Simulation summary

r²SCAN+rVV10 run on cubic ordered Mg0.75Cd0.25S in P-43m, cubic finished: shear modulus = 19 GPa, Young's modulus = 52 GPa